DFT results

crystal  symmetry  theory  magnetic moment [μB/atom]
MnFeCo3Pt3  P4mm, tetragonal  r²SCAN  1.7